Simulation summary

compound; symmetry; system; method; remark; formation energy per atom [eV per atom]
orthorhombic FeV; Imma, No. 74; -; DFT-PBEsol; -; -0.13
rhombohedral InCdSbSe; R3m, No. 160; -; hybrid DFT (HSE06); doubtful: it includes the strain energy of another functional's geometry; -0.46
tetragonal TiInTe2; P4/mmm, No. 123; -; DFT (r2SCAN); -; -0.46
orthorhombic HfAgScSe4; Imma, No. 74; -; DFT-PBEsol; -; -1.19
trigonal Al2Co7; P-3m1, No. 164; -; PET-OMat-S (machine-learned potential); -; -0.18
monoclinic Bi2TeSeS; C2/m, No. 12; -; rev-vdW-DF2; -; -0.38
monoclinic ordered Hg0.6Zn0.4Te; Cm, No. 8; -; DFT-PBEsol; -; -0.24
Ag4Tl4S6TeSe; P1; -; optB88-vdW; doubtful: it includes the strain energy of another functional's geometry; -0.22
orthorhombic Ca2Mg2CsAs3; Pmmm, No. 47; -; vdW-DF; doubtful: it includes the strain energy of another functional's geometry; -0.94
orthorhombic Ti2WHfSi4; Pmm2, No. 25; -; DFT (LDA); doubtful: it includes the strain energy of another functional's geometry; -0.41
rhombohedral Ga5N3PAs; R3m, No. 160; -; PET-MAD-S 1.6 (machine-learned potential); -; -0.30
Sc4Bi3Se; Cmmm; Immm order with 42% unlike pairs; DFT-PBEsol; -; -0.94